DFT results

| Formula | Symmetry | System | Theory | Remark | Result |
|---|---|---|---|---|---|
| tetragonal AgCu5Se | No. 123 | - | DFT-PBEsol | - | average DOS within approximately ±0.2 eV of the Fermi level 0.389 states/eV per atom; G_H 29.01 GPa; VRH Young's modulus 80.67 GPa; C11 142.3 GPa; C12 112.9 GPa; C13 107.7 GPa |
| cubic Ni5Nb | No. 216 | pressurized to 6 GPa | TM | - | average DOS within approximately ±0.2 eV of the Fermi level 0.716 states/eV per atom |
| orthorhombic W3Cu | No. 71 | - | DFT-r2SCAN | - | average DOS within approximately ±0.2 eV of the Fermi level 0.638 states/eV per atom; average Fermi velocity 4.145 10⁵ m/s |
| tetragonal PdNiFe2 | No. 129 | - | GAM | - | average DOS within approximately ±0.2 eV of the Fermi level 0.775 states/eV per atom; near-E_F spin polarization -62.15 %; largest local magnetic moment (spin contribution) 2.985 μB |
| orthorhombic Pt3Pd3Rh2 | No. 21 | - | DFT-r2SCAN | - | average DOS within approximately ±0.2 eV of the Fermi level 1.837 states/eV per atom |
| tetragonal NiY5Te4 | No. 87 | in the Y5NiSe4 lattice | vdW-DF3-opt2 | - | average DOS within approximately ±0.2 eV of the Fermi level 0.615 states/eV per atom |
| anti-ThCr2Si2-type BiGd2O2 | - | [001], [100] shear strain component = +4.5% | EV93 | - | average DOS within approximately ±0.2 eV of the Fermi level 0.132 states/eV per atom; near-E_F spin polarization -8.14 %; largest local magnetic moment (spin contribution) 6.747 μB |
| Ca2FeNi3P4 | P-4m2 | - | DFT-HSE06 | not the ground state; doubtful: the cell isn't fully relaxed | average DOS within approximately ±0.2 eV of the Fermi level 0.238 states/eV per atom; near-E_F spin polarization -2.87 %; largest local magnetic moment (spin contribution) 3.259 μB |
| Ti2MoNi | Fm-3m | - | AM05 | - | average DOS within approximately ±0.2 eV of the Fermi level 0.533 states/eV per atom; average Fermi velocity 3.389 10⁵ m/s |
| orthorhombic MoV4Hf | No. 65 | in the TiV4Mo lattice | DFT-r2SCAN | - | average DOS within approximately ±0.2 eV of the Fermi level 1.104 states/eV per atom; G_H 70.70 GPa; VRH Young's modulus 191.5 GPa; Poisson's ratio from the Hill-averaged bulk and shear moduli 0.354; longitudinal sound velocity v_l (polycrystalline) 5.798 km/s; transverse wave speed c_T in a polycrystalline solid 2.753 km/s |
| monoclinic V2CuSe6 | No. 12 | - | r²SCAN+rVV10 | - | average DOS within approximately ±0.2 eV of the Fermi level 0.410 states/eV per atom |
| cubic Co3BSn | No. 221 | [001], [110] shear strain component = +0.75% | DFT (LDA) | - | average DOS within approximately ±0.2 eV of the Fermi level 0.635 states/eV per atom; strain energy per atom 0.139 meV/atom; shear stress component 0.543 GPa |
| hexagonal Ni9Pt | No. 187 | FM state | DFT-r2SCAN | - | average DOS within approximately ±0.2 eV of the Fermi level 1.887 states/eV per atom; near-E_F spin polarization -85.32 %; largest local magnetic moment (spin contribution) 0.791 μB |
| auricupride (Cu3Au) | - | [001], [110] shear strain component = +3.6% | vdW-DF3-opt2 | - | average DOS within approximately ±0.2 eV of the Fermi level 0.293 states/eV per atom; average Fermi velocity 8.619 10⁵ m/s; strain energy per atom 2.809 meV/atom; shear stress component 2.382 GPa |
| rhombohedral In2Zr5N3 | No. 166 | - | DFT-PBEsol | - | average DOS within approximately ±0.2 eV of the Fermi level 0.462 states/eV per atom |
| tetragonal MoZr2Mg | No. 123 | [001] axis strained uniaxially by +0.75% | SOGGA11 | doubtful: it relaxed to a cell whose proportions differ from the given one's by over 8% | average DOS within approximately ±0.2 eV of the Fermi level 1.051 states/eV per atom; average Fermi velocity 2.643 10⁵ m/s; strain energy per atom 0.056 meV/atom; applied uniaxial stress (σ > 0 for tension) 0.131 GPa |
| tetragonal KGeO | No. 139 | - | MVS | - | average DOS within approximately ±0.2 eV of the Fermi level 0.300 states/eV per atom |
| cubic CuPt7 | No. 225 | +2% (001) biaxial strain | optB88-vdW | - | average DOS within approximately ±0.2 eV of the Fermi level 1.303 states/eV per atom |
| tetragonal Cu2ScGeP | No. 107 | in the YCu2GeP lattice | DFT-r2SCAN | - | average DOS within approximately ±0.2 eV of the Fermi level 0.486 states/eV per atom |
| trigonal Ga2YbP2 | No. 164 | - | WC | - | average DOS within approximately ±0.2 eV of the Fermi level 0.366 states/eV per atom |
| Cr7Pt | I4/mmm | - | DFT-r2SCAN | doubtful | average DOS within approximately ±0.2 eV of the Fermi level 0.487 states/eV per atom; near-E_F spin polarization 80.83 %; largest local magnetic moment (spin contribution) 3.114 μB |
| PbZn4Se5 | I4/mmm | - | DFT (LDA) | - | average DOS within approximately ±0.2 eV of the Fermi level 0.190 states/eV per atom |
| trigonal In2MgS3 | No. 164 | in the MgY2S3 lattice | TM | - | average DOS within approximately ±0.2 eV of the Fermi level 0.374 states/eV per atom |
| tetragonal PbHfSr2Se6 | No. 99 | - | DFT-r2SCAN | - | average DOS within approximately ±0.2 eV of the Fermi level 0.461 states/eV per atom |